DFT results

Crystal & Space group & Functional & Shear modulus [GPa] & Young modulus [GPa] & Negative ratio of transverse to axial strain & Theoretical density [g/cc] & Bulk modulus −V(∂P/∂V) [GPa] & A$_{U}$ \\
\hline
monoclinic Ba$_{2}$AgP$_{2}$ & C2/m, No. 12 & r2SCAN+rVV10 & 29.0 & 73.4 & 0.27 & 5.36 & 52.2 & 0.41 \\